Calculated properties

Calculations on NiBi3 (Pnma, #62) with r²SCAN+rVV10 yield a nearest-neighbour spacing d(Ni–Ni) of 2.64 Å and a closest Ni–Bi contact distance of 2.69 Å. With r²SCAN+rVV10, we obtain for C13H10ClNO (P21, #4) a closest H–N contact distance of 1.02 Å, a closest C–H contact distance of 1.08 Å, a closest C–O contact distance of 1.23 Å, a nearest-neighbour spacing d(C–C) of 1.39 Å and a closest C–Cl contact distance of 1.74 Å.